DFT results

Na2Ti(BO3)2 (C2/m) by r2SCAN meta-GGA => closest B–O contact distance 1.36 Å, closest Ti–O contact distance 1.92 Å, closest Na–O contact distance 2.45 Å